Compound	Symmetry	System	Theory	Vacuum work function [eV]
ScAg4	I4/m	(110) surface, 4.6 Å film	r²SCAN+SOC	4.07
ordered Sr$_{2.5}$Ca$_{0.5}$Zn$_{2}$	P4/mmm	(110) slab, 10.9 Å thick film	DFT (PBEsol)	2.75